Simulation summary

formula; space group; system; theory; heat of formation [eV/atom]
Zn3O2S; #26; -; r2SCAN+rVV10; -1.37
BeCN2; #29; -; r2SCAN; -0.56
Cs3Al3Si20; #223; spin polarization neglected; LAK; -0.04
BiVO3; #9; -; r2SCAN+U; -1.93
LiMgZnCoMn2O8; #36; -; r2SCAN+U; -2.00
Au5SbS4; #2; -; r2SCAN+rVV10; -0.08
TiTa5Mn6C2; I41md; -; r2SCAN; -0.33
ThVO4; #36; -; HSE06; -3.24
Ni2Fe6O9(TeO3)2; #155; -; r2SCAN+U+rVV10; -1.49
YTiF7; #59; -; r2SCAN+rVV10; -4.00
Sr2Lu2O5; Pbam; -; r2SCAN; -3.43
NbZnAlSi; #44; -; r2SCAN; -0.31